DFT results

formula; symmetry; case; functional; remark; result
Ir; Fm-3m; free-standing 1.73 nm thick (100) film, 9 atomic layers, 300 K, current along [011]; r2SCAN; not checked against measurements; "ballistic conductance per width 35.4 G₀/nm; ballistic conductance per cross-sectional area 1.58 ×10¹⁵ S/m²; ratio to the bulk's ballistic conductance per area 0.789; ratio to the bulk's conductivity (at the same constant relaxation time) 0.659"
Ag; Fm-3m; free-standing 3.08 nm thick (111) film, 13 atomic layers, 300 K, current along [10-1]; r2SCAN; not checked against measurements; "ballistic conductance per width (Fermi level shifted by -0.2 eV) 34.9 G₀/nm; ballistic conductance per width (Fermi level shifted by -0.1 eV) 35.0 G₀/nm; ballistic conductance per width (Fermi level shifted by +0.1 eV) 35.9 G₀/nm; ballistic conductance per width (Fermi level shifted by +0.2 eV) 36.2 G₀/nm"
cubic PtAl; P2_13; unsupported (110) film with a thickness of 0.69 nm, made, 12 atomic layers, Al termination top and bottom, bulk-truncated d12 = 0.65 Å to the mixed Al/Pt layer, 300 K, I ∥ [001]; RPBE on rescaled r2SCAN geometries; not checked against measurements; "ballistic conductance per width (Fermi level shifted by -0.2 eV) 4.88 G₀/nm; ballistic conductance per width (Fermi level shifted by -0.1 eV) 4.51 G₀/nm; ballistic conductance per width (Fermi level shifted by +0.1 eV) 4.82 G₀/nm; ballistic conductance per width (Fermi level shifted by +0.2 eV) 4.18 G₀/nm"
cubic CoSi; P2_13; unsupported (111) film with a thickness of 0.76 nm, made, 12-atomic-layer slab, asymmetrically terminated, top ending in Co and truncated 0.71 Å above the next Si layer, 300 K, J ∥ [1-21]; RPBE on rescaled r2SCAN geometries; "not checked against measurements; functionals differ widely on its moments"; "ballistic conductance per width 2.65 G₀/nm; ballistic conductance per cross-sectional area 0.266 ×10¹⁵ S/m²; ratio to the bulk's ballistic conductance per area 3.49; ratio to the bulk's conductivity (at the same constant relaxation time) 3.03; share of the ballistic conductance in the majority spin channel 50 %"
hexagonal MoP; P-6m2; unsupported (0001) film with a thickness of 1.11 nm, made, 7 atomic layers thick, Mo-terminated top and bottom, top side covered with 5.5 ordered N adatoms per nm², current in the [1-100] direction at 300 K; PBEsol + non-self-consistent spin-orbit coupling on rescaled r2SCAN geometries; not checked against measurements; "ballistic conductance per width 7.17 G₀/nm; ballistic conductance per cross-sectional area 0.503 ×10¹⁵ S/m²; ratio to the bulk's ballistic conductance per area 0.812; ratio to the bulk's conductivity (at the same constant relaxation time) 0.350; ratio to the clean film's ballistic conductance (along the same crystal direction) 0.733"
cubic NiSi2; Fm-3m; unsupported (111) film with a thickness of 1.24 nm, made, 12-atomic-layer slab, both surfaces Si-terminated, unrelaxed spacing of 0.78 Å to the subsurface Ni layer, ordered H adlayer (8 atoms/nm²) on the top surface, T = 300 K, transport along [10-1]; RPBE on rescaled r2SCAN geometries; not checked against measurements; "ballistic conductance per width 7.96 G₀/nm; ballistic conductance per cross-sectional area 0.488 ×10¹⁵ S/m²; ratio to the bulk's ballistic conductance per area 0.819; ratio to the bulk's conductivity (at the same constant relaxation time) 0.706; ratio to the clean film's ballistic conductance (along the same crystal direction) 0.904"
Au; Fm-3m; free-standing 0.44 nm thick (110) film, 3 atomic layers, 300 K, current along [1-10]; r2SCAN; not checked against measurements; "ballistic conductance per width 5.67 G₀/nm; ballistic conductance per cross-sectional area 1.00 ×10¹⁵ S/m²; ratio to the bulk's ballistic conductance per area 1.11; ratio to the bulk's conductivity (at the same constant relaxation time) 1.06"
hexagonal WC; P-6m2; unsupported (0001) film with a thickness of 0.71 nm, made, 5 atomic layers, W-terminated on both sides, T = 300 K, transport along [11-20]; r2SCAN; not checked against measurements; "ballistic conductance per width (Fermi level shifted by -0.2 eV) 5.51 G₀/nm; ballistic conductance per width (Fermi level shifted by -0.1 eV) 5.03 G₀/nm; ballistic conductance per width (Fermi level shifted by +0.1 eV) 4.21 G₀/nm; ballistic conductance per width (Fermi level shifted by +0.2 eV) 3.64 G₀/nm"
Cu; Fm-3m; free-standing 0.76 nm thick (110) film, 6 atomic layers, with 5.5 Cl atoms/nm² adsorbed in an ordered layer on the top face, 300 K, current along [1-10]; RPBE on rescaled r2SCAN geometries; not checked against measurements; "ballistic conductance per width 8.21 G₀/nm; ballistic conductance per cross-sectional area 0.817 ×10¹⁵ S/m²; ratio to the bulk's ballistic conductance per area 0.730; ratio to the bulk's conductivity (at the same constant relaxation time) 0.580; ratio to the clean film's ballistic conductance (along the same crystal direction) 0.659"
Ru; P63/mmc; free-standing 3.05 nm thick (10-10) film, 26 atomic layers, both faces Ru-terminated and cut 0.78 Å above the next layer, 300 K, current along [0001]; RPBE on rescaled r2SCAN geometries; "not checked against measurements; functionals differ widely on its moments"; "ballistic conductance per width (Fermi level shifted by -0.2 eV) 49.8 G₀/nm; ballistic conductance per width (Fermi level shifted by -0.1 eV) 47.9 G₀/nm; ballistic conductance per width (Fermi level shifted by +0.1 eV) 44.9 G₀/nm; ballistic conductance per width (Fermi level shifted by +0.2 eV) 46.8 G₀/nm"
tetragonal CuAl2; I4/mcm; unsupported (100) film with a thickness of 2.9 nm, made, 29 atomic layers, symmetric Al termination, as-cut d12 = 1.09 Å to the subsurface Al layer, T = 300 K, I ∥ [010]; r2SCAN; not checked against measurements; "ballistic conductance per width (Fermi level shifted by -0.2 eV) 26.8 G₀/nm; ballistic conductance per width (Fermi level shifted by -0.1 eV) 27.1 G₀/nm; ballistic conductance per width (Fermi level shifted by +0.1 eV) 26.9 G₀/nm; ballistic conductance per width (Fermi level shifted by +0.2 eV) 27.6 G₀/nm"
cubic CoAl; Pm-3m; unsupported (111) film with a thickness of 0.73 nm, made, 9 atomic layers, Al-terminated on both sides, T = 300 K, transport along [10-1]; PBEsol; not checked against measurements; "ballistic conductance per width (Fermi level shifted by -0.2 eV) 8.20 G₀/nm; ballistic conductance per width (Fermi level shifted by -0.1 eV) 7.52 G₀/nm; ballistic conductance per width (Fermi level shifted by +0.1 eV) 6.40 G₀/nm; ballistic conductance per width (Fermi level shifted by +0.2 eV) 5.91 G₀/nm"
orthorhombic TiSi; Pnma; unsupported (010) film with a thickness of 0.54 nm, made, 3 ML, T = 300 K, I ∥ [100]; PBEsol on rescaled r2SCAN geometries; not checked against measurements; "ballistic conductance per width 1.55 G₀/nm; ballistic conductance per cross-sectional area 0.222 ×10¹⁵ S/m²; ratio to the bulk's ballistic conductance per area 0.875; ratio to the bulk's conductivity (at the same constant relaxation time) 0.573"
hexagonal Co; P6_3/mmc; unsupported (0001) film with a thickness of 0.79 nm, made, 4 ML, T = 300 K, I ∥ [1-100]; PBEsol; "not checked against measurements; a lower magnetic state may have been missed"; "ballistic conductance per width (Fermi level shifted by -0.2 eV) 11.5 G₀/nm; ballistic conductance per width (Fermi level shifted by -0.1 eV) 11.5 G₀/nm; ballistic conductance per width (Fermi level shifted by +0.1 eV) 13.4 G₀/nm; ballistic conductance per width (Fermi level shifted by +0.2 eV) 14.7 G₀/nm"
CoSi2; Fm-3m; free-standing 1.53 nm thick (111) film, 15 atomic layers, both faces Si-terminated and cut 0.77 Å above the next Co layer, 300 K, current along [10-1]; r2SCAN; not checked against measurements; "ballistic conductance per width 15.6 G₀/nm; ballistic conductance per cross-sectional area 0.790 ×10¹⁵ S/m²; ratio to the bulk's ballistic conductance per area 0.990; ratio to the bulk's conductivity (at the same constant relaxation time) 0.813"
cubic Rh; Fm-3m; unsupported (110) film with a thickness of 1.21 nm, made, 9 ML, T = 300 K, I ∥ [1-10]; RPBE on rescaled r2SCAN geometries; "not checked against measurements; functionals differ widely on its moments"; "ballistic conductance per width 26.5 G₀/nm; ballistic conductance per cross-sectional area 1.68 ×10¹⁵ S/m²; ratio to the bulk's ballistic conductance per area 0.742; ratio to the bulk's conductivity (at the same constant relaxation time) 0.561"